Computed values

Q: What does r2SCAN+rVV10 on rev-vdW-DF2 geometries give for an ordered monolayer of the phosphonic acid C6H7O3P (R-PO(OH)2 → RPO3H* + H*, R = phenyl, H* on a surface anion) on bare rutile GeO2(110) (coverage 3.74 molecules nm⁻², 2 per surface cell) (remark: this kind of calculation missed its lab check; sensitive to the slab's thickness; such changes were mostly too negative; a proton has passed between the heads, so the equation gives their average form)?
A: The work function shift ΔΦ on coating (vacuum-level step, excluding band bending) is -2.74 eV.

Q: What does r2SCAN+rVV10 on rev-vdW-DF2 geometries give for an ordered monolayer of the amine C10H6F17N (R-NH2 → RNH2*, R = 1H,1H,2H,2H-perfluorodecyl) on clean h-La2O3(0001) surface (coverage 2.49 molecules nm⁻², 1 per surface cell) (remark: this kind of calculation missed its lab check; such changes were mostly too negative)?
A: The work function shift ΔΦ on coating (vacuum-level step, excluding band bending) is -0.55 eV.

Task: estimate the rev-vdW-DF2 result for an ordered monolayer of the alkyne C8H6 (R-C≡CH → RCC* + ½ H2, R = phenyl) on bare Co(0001) surface (coverage 3.81 molecules nm⁻², 2 per surface cell) (remark: this kind of calculation missed its lab check; such changes were mostly too negative).
Answer: work function shift relative to the uncoated surface -1.15 eV

Q: What does optB88-vdW on rev-vdW-DF2 geometries give for an ordered monolayer of the carboxylic acid C13H10O2 (R-COOH → RCOO* + ½ H2, R = biphenyl-4-yl) on bare Pt(111) surface (coverage 4.28 molecules nm⁻², 2 per surface cell) (remark: this kind of calculation missed its lab check; such changes were mostly too negative; noisy by about 0.05 eV)?
A: The work function shift relative to the uncoated surface is -2.26 eV.

Task: estimate the rev-vdW-DF2 result for an ordered monolayer of the sulfonic acid C8H18O3S (R-SO3H → RSO3* + H*, R = octyl, H* on a surface anion) on bare AlN(10-10) (4.32 molecules per nm², 2 per cell) (remark: this kind of calculation missed its lab check; such changes were mostly too negative).
Answer: work function shift ΔΦ on coating (vacuum-level step, excluding band bending) -0.66 eV

Task: estimate the BEEF-vdW on rev-vdW-DF2 geometries result for an ordered monolayer of the alkyne C20H38 (R-C≡CH → RCC* + ½ H2, R = octadecyl) on bare Ni(111) (4.81 molecules per nm², 1 per cell) (remark: this kind of calculation missed its lab check; such changes were mostly too negative).
Answer: work function shift relative to the uncoated surface -1.30 eV

Task: estimate the BEEF-vdW on rev-vdW-DF2 geometries result for an ordered monolayer of the amine C4H11N (R-NH2 → RNH2*, R = butyl) on bare Ti(0001) (4.49 molecules per nm², 1 per cell) (remark: this kind of calculation missed its lab check; r2SCAN+rVV10's magnetism here may be an artefact; such changes were mostly too negative; without spin, though the layer may be magnetic).
Answer: work function shift relative to the uncoated surface -2.58 eV

Q: What does optB88-vdW on rev-vdW-DF2 geometries give for an ordered monolayer of the carboxylic acid C12H25NO2 (R-COOH → RCOO* + ½ H2, R = 11-aminoundecyl) on bare Rh(111) surface (coverage 4.6 molecules nm⁻², 2 per surface cell) (remark: this kind of calculation missed its lab check; such changes were mostly too negative; noisy by about 0.05 eV)?
A: The work function shift relative to the uncoated surface is -2.26 eV.

Task: estimate the optB88-vdW on rev-vdW-DF2 geometries result for an ordered monolayer of the amine C8H19N (R-NH2 → RNH2*, R = octyl) on bare Ir(111) surface (coverage 3.93 molecules nm⁻², 1 per surface cell) (remark: this kind of calculation missed its lab check; such changes were mostly too negative; noisy by about 0.05 eV).
Answer: work function shift relative to the uncoated surface -3.10 eV

Q: What does BEEF-vdW on rev-vdW-DF2 geometries give for an ordered monolayer of the carboxylic acid C19H38O2 (R-COOH → RCOO* + ½ H2, R = octadecyl) on bare Ru(0001) surface (coverage 3.97 molecules nm⁻², 1 per surface cell) (remark: this kind of calculation missed its lab check; such changes were mostly too negative)?
A: The work function shift relative to the uncoated surface is -1.53 eV.

Task: estimate the optB88-vdW on rev-vdW-DF2 geometries result for an ordered monolayer of the phosphonic acid C11H26NO3P (R-PO(OH)2 → RPO3H* + H*, R = 11-aminoundecyl, H* on a surface anion) on bare (10-10)-oriented GaN surface (coverage 4.06 molecules nm⁻², 2 per surface cell) (remark: this kind of calculation missed its lab check; such changes were mostly too negative; protons moved, so the layer isn't quite the equation's product).
Answer: work function shift ΔΦ on coating (vacuum-level step, excluding band bending) 0.29 eV

Task: estimate the optB88-vdW on rev-vdW-DF2 geometries result for an ordered monolayer of the thiol C6H6S (R-SH → RS* + H*, R = phenyl, H* on a surface anion) on bare rutile SnO2(110) (coverage 3.11 molecules nm⁻², 2 per surface cell) (remark: this kind of calculation missed its lab check; sensitive to the slab's thickness; such changes were mostly too negative).
Answer: work function shift ΔΦ on coating (vacuum-level step, excluding band bending) -1.33 eV